Simulation summary

PBEsol ΔSCF on r2SCAN+rVV10 geometries run on bare RuAl(110), Ru atom (in C8H10O2Ru; bonded to 6 C, and to 2 Al of the surface) of reacted tricarbonyl(2,3-dimethylbutadiene)ruthenium (split into C8H10O2Ru (on Al and Ru) and CO (on Ru)), coverage 1.00 per nm² (remark: not checked against measurements; other products may be lower; less sure for a transition metal in a compound) finished: core-level Ru 3d5/2 binding-energy shift (relative to Ru bonded to 7 C in gaseous Ru(dmbd)(CO)3, after adding the adsorbate-free surface's work function) = -2.70 eV